DFT results

Crystal & Symmetry & Functional & Result \\
\hline
monoclinic K$_{3}$Pb$_{2}$PaS$_{6}$ & #12 & r2SCAN+rVV10 & rms displacement along one axis at 298 K (K) 0.136 Å; rms displacement along one axis at 298 K (Pb) 0.119 Å; rms displacement along one axis at 298 K (Pa) 0.086 Å; rms displacement along one axis at 298 K (S) 0.110 Å \\
chalcopyrite MgSiN2 & I-42d & r2SCAN meta-GGA & rms displacement along one axis at 298 K (Mg) 0.069 Å; rms displacement along one axis at 298 K (Si) 0.052 Å; rms displacement along one axis at 298 K (N) 0.062 Å \\
orthorhombic tantalum dioxide (TaO$_{2}$) & #61 & r2SCAN meta-GGA & rms displacement along one axis at 298 K (Ta) 0.053 Å; rms displacement along one axis at 298 K (O) 0.072 Å \\
monoclinic Rb$_{2}$LiLa(BO$_{3}$)$_{2}$ & #14 & r2SCAN meta-GGA & rms displacement along one axis at 298 K (Rb) 0.135 Å; rms displacement along one axis at 298 K (Li) 0.110 Å; rms displacement along one axis at 298 K (La) 0.082 Å; rms displacement along one axis at 298 K (B) 0.096 Å; rms displacement along one axis at 298 K (O) 0.117 Å \\
rhombohedral Ag$_{6}$ZnF$_{12}$ & #148 & r2SCAN meta-GGA & rms displacement along one axis at 298 K (Ag) 0.119 Å; rms displacement along one axis at 298 K (Zn) 0.097 Å; rms displacement along one axis at 298 K (F) 0.145 Å \\
SrCu2(TeO3)2Cl2 & P21 & r2SCAN meta-GGA & rms displacement along one axis at 298 K (Sr) 0.105 Å; rms displacement along one axis at 298 K (Cu) 0.101 Å; rms displacement along one axis at 298 K (Te) 0.088 Å; rms displacement along one axis at 298 K (Cl) 0.131 Å; rms displacement along one axis at 298 K (O) 0.109 Å \\
triclinic magnesium hexafluoroarsenate (Mg(AsF$_{6}$)$_{2}$) & #2 & r2SCAN+rVV10 & rms displacement along one axis at 298 K (Mg) 0.103 Å; rms displacement along one axis at 298 K (As) 0.099 Å; rms displacement along one axis at 298 K (F) 0.128 Å \\
cubic calcium gallate (CaGa$_{2}$O$_{4}$) & #227 & r2SCAN meta-GGA & rms displacement along one axis at 298 K (Ca) 0.081 Å; rms displacement along one axis at 298 K (Ga) 0.074 Å; rms displacement along one axis at 298 K (O) 0.086 Å \\
monoclinic holmium oxysulfate (Ho$_{2}$O$_{2}$(SO$_{4}$)) & #15 & r2SCAN meta-GGA & rms displacement along one axis at 298 K (Ho) 0.069 Å; rms displacement along one axis at 298 K (S) 0.068 Å; rms displacement along one axis at 298 K (O) 0.088 Å \\
cubic potassium hexafluoromanganate(IV) (K$_{2}$MnF$_{6}$) & #225 & r2SCAN+U & rms displacement along one axis at 298 K (K) 0.146 Å; rms displacement along one axis at 298 K (Mn) 0.119 Å; rms displacement along one axis at 298 K (F) 0.166 Å \\
orthorhombic HgZn$_{3}$O$_{4}$ & #31 & r2SCAN meta-GGA & rms displacement along one axis at 298 K (Hg) 0.121 Å; rms displacement along one axis at 298 K (Zn) 0.095 Å; rms displacement along one axis at 298 K (O) 0.096 Å \\
orthorhombic Sr$_{2}$ZnZrS$_{5}$ & #36 & r2SCAN meta-GGA & rms displacement along one axis at 298 K (Sr) 0.110 Å; rms displacement along one axis at 298 K (Zn) 0.122 Å; rms displacement along one axis at 298 K (Zr) 0.096 Å; rms displacement along one axis at 298 K (S) 0.095 Å \\
tetragonal La$_{3}$Ta$_{2}$N$_{6}$ & #139 & r2SCAN meta-GGA & rms displacement along one axis at 298 K (La) 0.072 Å; rms displacement along one axis at 298 K (Ta) 0.054 Å; rms displacement along one axis at 298 K (N) 0.090 Å \\
goethite (FeO(OH)) & Pnma & r2SCAN+U & rms displacement along one axis at 298 K (Fe) 0.066 Å; rms displacement along one axis at 298 K (O) 0.075 Å; rms displacement along one axis at 298 K (H) 0.137 Å \\
Y3In3HfSe8 & R-3m & r2SCAN+rVV10 & rms displacement along one axis at 298 K (Y) 0.098 Å; rms displacement along one axis at 298 K (In) 0.167 Å; rms displacement along one axis at 298 K (Hf) 0.095 Å; rms displacement along one axis at 298 K (Se) 0.100 Å \\
monoclinic CuC$_{4}$N$_{2}$H$_{4}$Cl$_{2}$ & #12 & r2SCAN+rVV10 & rms displacement along one axis at 298 K (Cu) 0.129 Å; rms displacement along one axis at 298 K (C) 0.131 Å; rms displacement along one axis at 298 K (N) 0.124 Å; rms displacement along one axis at 298 K (H) 0.199 Å; rms displacement along one axis at 298 K (Cl) 0.135 Å \\
Ba4 La2 O12 Ru1 Sb1 & C2/m & r2SCAN meta-GGA & rms displacement along one axis at 298 K (Ba) 0.098 Å; rms displacement along one axis at 298 K (La) 0.069 Å; rms displacement along one axis at 298 K (Ru) 0.059 Å; rms displacement along one axis at 298 K (Sb) 0.058 Å; rms displacement along one axis at 298 K (O) 0.115 Å \\
monoclinic arsenic triselenide & #14 & r2SCAN+rVV10 & rms displacement along one axis at 298 K (As) 0.128 Å; rms displacement along one axis at 298 K (Se) 0.135 Å \\
tetragonal Ba$_{2}$GaMoO$_{6}$ & #139 & r2SCAN+U & rms displacement along one axis at 298 K (Ba) 0.070 Å; rms displacement along one axis at 298 K (Ga) 0.065 Å; rms displacement along one axis at 298 K (Mo) 0.053 Å; rms displacement along one axis at 298 K (O) 0.079 Å \\
tetragonal Zn$_{3}$MnFe$_{8}$O$_{16}$ & #115 & r2SCAN+U & rms displacement along one axis at 298 K (Zn) 0.073 Å; rms displacement along one axis at 298 K (Mn) 0.072 Å; rms displacement along one axis at 298 K (Fe) 0.068 Å; rms displacement along one axis at 298 K (O) 0.071 Å \\
Ho2Sn2O7 & Fd-3m & r2SCAN meta-GGA & rms displacement along one axis at 298 K (Ho) 0.073 Å; rms displacement along one axis at 298 K (Sn) 0.052 Å; rms displacement along one axis at 298 K (O) 0.075 Å \\
Ruddlesden–Popper NaLaTiO$_{4}$ & - & r2SCAN meta-GGA & rms displacement along one axis at 298 K (Na) 0.149 Å; rms displacement along one axis at 298 K (La) 0.073 Å; rms displacement along one axis at 298 K (Ti) 0.067 Å; rms displacement along one axis at 298 K (O) 0.103 Å \\
orthorhombic Sr$_{4}$(CN$_{2}$)N$_{2}$ & #62 & r2SCAN meta-GGA & rms displacement along one axis at 298 K (Sr) 0.101 Å; rms displacement along one axis at 298 K (C) 0.116 Å; rms displacement along one axis at 298 K (N) 0.129 Å \\
triclinic Ca$_{2}$WN$_{3}$ & #2 & r2SCAN meta-GGA & rms displacement along one axis at 298 K (Ca) 0.093 Å; rms displacement along one axis at 298 K (W) 0.069 Å; rms displacement along one axis at 298 K (N) 0.103 Å \\
tetragonal SrCaF$_{4}$ & #141 & r2SCAN meta-GGA & rms displacement along one axis at 298 K (Sr) 0.080 Å; rms displacement along one axis at 298 K (Ca) 0.083 Å; rms displacement along one axis at 298 K (F) 0.099 Å \\
tetragonal Ca$_{2}$Sb & #139 & r2SCAN+rVV10 & rms displacement along one axis at 298 K (Ca) 0.110 Å; rms displacement along one axis at 298 K (Sb) 0.096 Å \\
monoclinic La$_{2}$MnGaO$_{6}$ & #14 & r2SCAN+U & rms displacement along one axis at 298 K (La) 0.072 Å; rms displacement along one axis at 298 K (Mn) 0.060 Å; rms displacement along one axis at 298 K (Ga) 0.061 Å; rms displacement along one axis at 298 K (O) 0.084 Å \\
rhombohedral ZnNiAl$_{4}$O$_{8}$ & #160 & r2SCAN+U & rms displacement along one axis at 298 K (Zn) 0.066 Å; rms displacement along one axis at 298 K (Ni) 0.069 Å; rms displacement along one axis at 298 K (Al) 0.061 Å; rms displacement along one axis at 298 K (O) 0.065 Å \\
tetragonal CrGeWO$_{6}$ & #102 & r2SCAN+U & rms displacement along one axis at 298 K (Cr) 0.051 Å; rms displacement along one axis at 298 K (Ge) 0.052 Å; rms displacement along one axis at 298 K (W) 0.047 Å; rms displacement along one axis at 298 K (O) 0.064 Å \\
monoclinic NaP$_{2}$ & #12 & r2SCAN meta-GGA & rms displacement along one axis at 298 K (Na) 0.162 Å; rms displacement along one axis at 298 K (P) 0.114 Å \\
orthorhombic CuBSe$_{2}$ & #33 & r2SCAN meta-GGA & rms displacement along one axis at 298 K (Cu) 0.102 Å; rms displacement along one axis at 298 K (B) 0.081 Å; rms displacement along one axis at 298 K (Se) 0.074 Å \\
NiPdV2O8 & P-3m1 & r2SCAN+U & rms displacement along one axis at 298 K (Ni) 0.076 Å; rms displacement along one axis at 298 K (Pd) 0.059 Å; rms displacement along one axis at 298 K (V) 0.066 Å; rms displacement along one axis at 298 K (O) 0.090 Å \\